First-principles data

compound; symmetry; functional; remark; result; experiment
Au(100) on MgS(100); -; r2SCAN+rVV10; this method failed a lab check: work of separation; work per unit area to separate the interface into two free surfaces 0.840 J/m^2; -
Pt₂Ge on an InGaAs₂(110) substrate; -; r²SCAN; -; areal energy density of the interface 0.445 J/m^2; -
Cmc21 Si2N2O(010) on P63/mmc LiNbO2(0001); -; r2SCAN+rVV10 with HSE06 band edges; -; "VBO (Si₂N₂O relative to LiNbO₂) -3.66 eV; CBO (Si₂N₂O relative to LiNbO₂) 0.634 eV"; -
ScN(100) on Sc₂O₃(100), lattice match 2; -; r2SCAN+rVV10; -; "work per unit area to separate the interface into two free surfaces 1.21 J/m^2; minimum distance across the interface d_min 2.07 Å; dipole potential step across the interface 0.588 eV"; -
rhombohedral InSe(0001) with a Ti(0001) overlayer; -; r2SCAN+rVV10 with HSE06 band edges; this method failed a lab check: a barrier's change between two metals on one substrate; "n-type Schottky barrier height 0.823 eV; p-type Schottky barrier height 0.301 eV"; -
LaGa₂(0001) on BaCu₂Se₂(101); -; r2SCAN+rVV10; this method failed a lab check: work of separation; work per unit area to separate the interface into two free surfaces 1.82 J/m^2; -
SiO₂ covered by CoZr; -; r2SCAN with HSE06 band edges; "a learned potential made the glass; doubtful"; p-type Schottky barrier height 5.81 eV; -
YOF(0001) on cubic GaN(111)A; -; r2SCAN+rVV10; -; "work per unit area to separate the interface into two free surfaces 1.14 J/m^2; minimum distance across the interface d_min 1.92 Å; dipole potential step across the interface -1.67 eV"; -
TiTe₂(0001) on α-W(111); -; r2SCAN+rVV10; -; "work per unit area to separate the interface into two free surfaces 1.84 J/m^2; minimum distance across the interface d_min 2.60 Å; contact potential V_c 0.835 eV"; -
SiGe(110) with an Al(110) overlayer; -; r2SCAN+rVV10 with HSE06 band edges; this method failed a lab check: a barrier's change between two metals on one substrate; "n-type Schottky barrier height 0.846 eV; p-type Schottky barrier height 0.162 eV"; -
InSe(0001) [P6₃/mmc]/In₆S₇(101) stack; -; r2SCAN+rVV10 with HSE06 band edges; -; "VBO (InSe relative to In₆S₇) -0.869 eV; CBO (InSe relative to In₆S₇) -0.452 eV"; -
monoclinic Al₂O₃(100) with an Ag(100) overlayer; -; r2SCAN+rVV10 with HSE06 band edges; this method failed a lab check: a barrier's change between two metals on one substrate; "n-type Schottky barrier height 1.95 eV; p-type Schottky barrier height 4.69 eV"; Ag on Al2O3: Schottky barrier for electrons = 2.71 eV (film, 77 K, thermally grown AlOx, 2.5 nm, Fowler-Nordheim tunnelling onset)
Si₀.₅Y₀.₅O₁.₀₇N₀.₄₆/4H-SiC heterojunction; -; r²SCAN; a learned potential made the glass; "volumetric mass density of the gate dielectric 4.00 g/cm^3; ε_inf (insulator) 3.57"; -
ordered Hf₁.₅Zr₁.₅Os; P4/mmm, No. 123; r²SCAN; -; enthalpy of formation -0.35 eV atom⁻¹; -
PbSe(110) on ferroelectric orthorhombic ZrO₂(110); -; r2SCAN+rVV10; -; "work per unit area to separate the interface into two free surfaces 0.804 J/m^2; minimum distance across the interface d_min 2.33 Å; dipole potential step across the interface 0.668 eV"; -
junction between Si₁₋ₓGeₓ (x = 0.90625) and ZnS₁₋ₓSeₓ (x = 0.625) on a (110) GaAs substrate; -; HSE06+SOC; this method failed a lab check: barrier for electrons; CBO (ZnS₀.₃₇₅Se₀.₆₂₅ relative to Si₀.₀₉₃₇₅Ge₀.₉₀₆₂₅) -0.0157 eV; -
Ti6SnC3; P63/mmc; r²SCAN; -; volume per atom 13.9 A^3/atom; -
CdTe/Cd0.9375Mg0.0625Te on CdTe(001); -; HSE06+SOC; -; "CBO (Cd₀.₉₃₇₅Mg₀.₀₆₂₅Te relative to CdTe) 0.0570 eV; VBO (CdTe relative to Cd₀.₉₃₇₅Mg₀.₀₆₂₅Te) 0.0357 eV; computed bandgap of CdTe 1.27 eV; computed bandgap of Cd₀.₉₃₇₅Mg₀.₀₆₂₅Te 1.36 eV"; -
trigonal La₂O₃(011̄1) on TaON(100); -; r2SCAN+rVV10; -; "work per unit area to separate the interface into two free surfaces 1.85 J/m^2; minimum distance across the interface d_min 1.86 Å; dipole potential step across the interface -2.09 eV"; -
NdGa₂(0001) on AlSb(111)A, lattice match 4; -; r2SCAN+rVV10; this method failed a lab check: work of separation; work per unit area to separate the interface into two free surfaces 2.24 J/m^2; -
Pd on an AlP(001) substrate; -; r²SCAN; -; areal energy density of the interface -1.43 J/m^2; -
junction between In₀.₃₁₂₅Ga₀.₆₈₇₅As₀.₄₃₇₅P₀.₅₆₂₅ and In₀.₅Al₀.₃₇₅Ga₀.₁₂₅P on a (001) GaAs substrate; -; HSE06+SOC; -; "CBO (In₀.₅Al₀.₃₇₅Ga₀.₁₂₅P relative to In₀.₃₁₂₅Ga₀.₆₈₇₅As₀.₄₃₇₅P₀.₅₆₂₅) 0.210 eV; VBO (In₀.₃₁₂₅Ga₀.₆₈₇₅As₀.₄₃₇₅P₀.₅₆₂₅ relative to In₀.₅Al₀.₃₇₅Ga₀.₁₂₅P) 0.448 eV; computed bandgap of In₀.₃₁₂₅Ga₀.₆₈₇₅As₀.₄₃₇₅P₀.₅₆₂₅ 1.54 eV; computed bandgap of In₀.₅Al₀.₃₇₅Ga₀.₁₂₅P 2.20 eV"; -
Si₀.₇Sr₀.₃O₁.₇/GaN heterojunction; -; r2SCAN with hybrid band edges; a learned potential made the glass; valence band discontinuity (barrier for holes from GaN into Si₀.₇Sr₀.₃O₁.₇) 1.64 eV; -
Al₀.₈P₀.₂O₁.₇/GaN heterojunction; -; r2SCAN with hybrid band edges; "a learned potential made the glass; this method failed a lab check: barrier for electrons"; conduction band discontinuity (Al₀.₈P₀.₂O₁.₇ minus GaN) 3.42 eV; -